First-principles data

| Formula | Case | Method | Remark | (0/-2) charge transition level above the VBM of amorphous In<sub>2</sub>O<sub>3</sub> [eV] | Thermodynamic transition level (0/-2), energy below the conduction band minimum of amorphous In<sub>2</sub>O<sub>3</sub> [eV] | (0/-2) charge transition level above the VBM of amorphous HfO<sub>2</sub> [eV] | Thermodynamic transition level (0/-2), energy below the conduction band minimum of amorphous HfO<sub>2</sub> [eV] |
|---|---|---|---|---|---|---|---|
| extra O atom at an interstitial site near the amorphous HfO<sub>2</sub>/amorphous In<sub>2</sub>O<sub>3</sub> interface | 1.4 Å into the amorphous In2O3 from interface 1, bonded to 2 In + 1 O at charge +2, bonded to 4 In at charge -2 | HSE06 | one site in one model; the glass itself may hold the carrier; not converged with the cell's size; this method missed its lab check | 1.75 | 0.29 | 2.02 | 3.53 |